Simulation summary

As on Ga's site with added H near the interface of Al2O3 on As-terminated In0.5Ga0.5As(001), distance from interface 1 2.3 Å, within In0.5Ga0.5As, upper (001) face ending in As and adjoining Al2O3
functional: HSE06
remark: one site in one model; a metastable level; this method missed its lab check
0/-1 CTL relative to the In0.5Ga0.5As VBM: 0.50 eV